First-principles data

r2SCAN gives scheelite lutetium orthovanadate ((110) biaxial strain, ε_∥ = -3.6%, ε_⊥ = 0) a mean electron mass of 2.46 m_e. LAK predicts that hexagonal tungsten(VI) oxide [P6/mmm, hexagonal] ((112̄0) plane strained biaxially by +1%) has a mean electron mass of 0.31 m_e. As measured, unstrained WO3 (P21/c) has an electron mass of 0.9 m_e (298 K, approximate value).